thermal ALD of Rh on Rh(111) using CpRh(butadiene) followed by O2 and then NH3 (doses: 10 Pa for 2 s then 100 Pa for 10 s then 100 Pa for 10 s, with 5 s purges) was studied in a mean-field microkinetic model on optB88-vdW//rev-vdW-DF2 (worse than guessing on published processes) (remark: this model missed its lab check; the precursor already loosens a ligand as it lands; the model has no sink for the precursor's carbon, so any that stays limits growth; self-limited growth), where its net Rh growth per cycle (200 °C) equals 2.7 atoms/nm², its net Rh growth per cycle (300 °C) equals 3.1 atoms/nm² and its net Rh growth per cycle (400 °C) equals 1.9 atoms/nm².

gaseous Sb(NMe2)2 was studied in PBE0-D3(BJ), where its Sb-N distance (centre to ligand) equals 2.021 Å, its intrinsic atomic orbital charge on the central Sb equals 0.64 e and its Bader charge on the central Sb equals 1.01 e.

Within transition-state theory on rev-vdW-DF2//r2SCAN+rVV10, tetrakis(dimethylamido)hafnium adsorbed on a full inhibitor layer of ethanethiol (bound by EtSH → C2H5S* + ½ H2; 6.1 per nm²), less one molecule per cell, on clean W(110) surface (1.48 nm² supercell, gas pressure 10 Pa) (remark: not checked against measurements; with estimated vibrations) is found to have a log10 of the equilibrium fractional coverage by the intact molecule, ignoring reactions (250 °C) of -11.6.

Within ωB97M-V//ωB97X-D3(BJ), gaseous HfHCl (name: chlorohydridohafnium) is found to have a Hf 5d share of the extra electron's orbital in the relaxed anion of 90 %, a Hf 6s share of the extra electron's orbital in the relaxed anion of 5 %, a share of the extra electron's orbital in the relaxed anion that lies outside the free atoms' occupied shells of 5 % and a root-mean-square radius of the extra electron's orbital in the relaxed anion of 1.6 Å.

Within ωB97M-V//PBE0-D3(BJ), the gas-phase reaction BHI2 → BI + HI (remark: this method missed its lab check on main-group barriers; the saddle lies below the separated products) is found to have an activation enthalpy at 298 K (one step) of 328.9 kJ/mol.

solid Ta(acac)(OEt)4 (P21/c molecular crystal with 4 formula units in the primitive unit cell) was studied in rev-vdW-DF2 (remark: this method missed its lab check on differences between like compounds; this functional's sublimation energies depend on the pseudopotentials), where its static sublimation energy (no vibrations) equals 132.2 kJ/mol, its sublimation enthalpy at 298 K (estimated as the static energy minus 2RT) equals 127.2 kJ/mol, its energy to separate the crystal into unrelaxed molecules equals 140.2 kJ/mol and its energy change of a free molecule on relaxing from its shape in the crystal equals -8.0 kJ/mol.

Within HSE06, Hf0.5Zr0.5O2 in the polar orthorhombic Pca2_1 structure with Y replacing 6.25% and Ge replacing 3.12% of the cations, charge-balanced by vacancies on 1.56% of the O sites (no applied stress, random alloy modelled by one Zr15Hf14Y2GeO63 SQS, single-domain, axis convention: 1 the longest axis, 3 parallel to P on the fluorite-referenced branch) (remark: not checked against measurements) is found to have an elastic constant C11 of 318 GPa, an elastic constant C22 of 390 GPa, an elastic constant C33 of 392 GPa, an elastic constant C23 of 127 GPa, an elastic constant C13 of 100 GPa and an elastic constant C12 of 126 GPa.

Within HSE06, a Hf atom (bonded to 7 O at 2.04 to 2.36 Å; 5.4 Å into the amorphous HfO2 from the interface) in a stack of atomistic model 2 of the all-amorphous HfO2-on-SiO2 stack (remark: one small model of the interface) is found to have an intrinsic-atomic-orbital (IAO) charge of Hf (ground state) of 1.57 e.

Within r2SCAN+rVV10//rev-vdW-DF2, the reaction CH3CH(CH2)NCH* → CH3CH(CH)NCH* + H* on Al/Co-terminated CoAl(110) (remark: not checked against measurements; the slab's lower magnetic state isn't used) is found to have a reaction energy (each species adsorbed separately) of 0.10 eV.

Within HSE06 at r2SCAN's lattice, a H_{i}-H_{i} pair in MgO (charge 0, C3v symmetry, local vibrational mode: the 2nd highest of 4, a hindered rotation of H2, far from harmonic, 2-fold degenerate) (remark: the structure may be metastable in r2SCAN; the structure changed as it relaxed) is found to have a harmonic wavenumber (78-site cell, one k-point) of 1634 cm-1.

The reaction [CH3S]* + HfCl4 → Cl* + [CH3S]HfCl3 at a full inhibitor layer of methanethiol (bound by MeSH → CH3S* + ½ H2; 6.1 per nm²), less one molecule per cell, on clean Cu(111) surface (1.48 nm² supercell, gas pressure 10 Pa) was studied in transition-state theory on rev-vdW-DF2//r2SCAN+rVV10 (remark: not checked against measurements; no saddle was found; the products lie above the transition state; with estimated vibrations), where its log10 of the net rate per site in s⁻¹, ignoring competing reactions (150 °C) equals -6.8, its log10 of the net rate per site in s⁻¹, ignoring competing reactions (250 °C) equals -2.0 and its log10 of the net rate per site in s⁻¹, ignoring competing reactions (350 °C) equals 0.3.

Br⁻ production by DEA to gas-phase GeFBr3 with GeFBr2 as the neutral fragment was studied in PBE0-D3(BJ)//ωB97X-D3(BJ) (remark: not checked against measurements), where its thermochemical threshold energy at 0 K equals -0.13 eV.

YNiGa4 (Cmcm) (DFT-r2SCAN optimised structure, a0 < c0 < b0) was studied in PBEsol + Boltzmann transport with a constant mean free path (remark: the same calculation in r2SCAN missed its lab check), where its apparent carrier density from the size of the mean Hall coefficient at 295 K equals 2.86 ×10²² cm⁻³ and its Hall mobility at 295 K per nm of mean free path equals 1.37 cm²/(V s).

Within ωB97M-V//ωB97X-D3(BJ), gaseous SnMeI (name: iodo(methyl)tin) is found to have a Sn 5p share of the extra electron's orbital in the relaxed anion of 91 %, a I 5p share of the extra electron's orbital in the relaxed anion of 6 % and a root-mean-square radius of the extra electron's orbital in the relaxed anion of 2.2 Å.

Within a collision-limit estimate on ωB97M(2)//PBE0-D3(BJ), the gas-phase reaction BiMe2(iPr) → BiMe2 + iPr (remark: not checked against measurements) is found to have a log10 of an upper bound on the high-pressure rate constant in s⁻¹ (200 °C) of -2.1, a log10 of an upper bound on the high-pressure rate constant in s⁻¹ (300 °C) of 1.7 and a log10 of an upper bound on the high-pressure rate constant in s⁻¹ (400 °C) of 4.3.

Within r2SCAN+rVV10, AlMe2Cl adsorbed on bare amorphous Al2O3 (molecular adsorption, coverage 0.90 nm⁻²) (remark: one small patch, and a learned potential made the glass; at best metastable, as a reacted form is lower in r2SCAN+rVV10) is found to have a net Bader charge on the adsorbate of 0.02 e and a vacuum level shift on adsorption of -0.02 eV.